With r²SCAN, we obtain for Zr3RhGa3Ge2 [P-62m] a mean Bader charge (Zr) of 1.43 e, a mean Bader charge (Rh) of -1.30 e, a mean Bader charge (Ga) of -0.04 e and a mean Bader charge (Ge) of -1.43 e.
With r²SCAN, we obtain for NbCo4Ir [F-43m] a mean Bader charge (Nb) of 1.33 e, a mean Bader charge (Co) of -0.07 e and a mean Bader charge (Ir) of -1.04 e.
Calculations on trigonal C1 Ga2 N1 Ta4 [#164] with r²SCAN yield a mean Bader charge (Ta) of 1.21 e, a mean Bader charge (Ga) of -0.56 e, a mean Bader charge (C) of -1.96 e and a mean Bader charge (N) of -1.78 e.
Calculations on ScAg2In [P63/mmc] with r²SCAN yield a mean Bader charge (Sc) of 1.59 e, a mean Bader charge (Ag) of -0.83 e and a mean Bader charge (In) of 0.08 e.
With r2SCAN+rVV10, we obtain for triclinic C28H18N6 [#2] a mean Bader charge (C) of 0.20 e, a mean Bader charge (H) of 0.11 e and a mean Bader charge (N) of -1.29 e.
With r2SCAN+U, we obtain for tetragonal sodium scandium vanadium fluoride (NaScVF6) [#102] a mean Bader charge (Na) of 0.91 e, a mean Bader charge (Sc) of 2.25 e, a mean Bader charge (V) of 1.64 e and a mean Bader charge (F) of -0.80 e.
With r²SCAN, we obtain for monoclinic intermetallic Ba3SrAu3 [#11] a mean Bader charge (Ba) of 0.99 e, a mean Bader charge (Sr) of 1.39 e and a mean Bader charge (Au) of -1.45 e.
With r²SCAN, we obtain for SrZnOSe [P63mc] a mean Bader charge (Sr) of 1.57 e, a mean Bader charge (Zn) of 0.93 e, a mean Bader charge (O) of -1.42 e and a mean Bader charge (Se) of -1.08 e.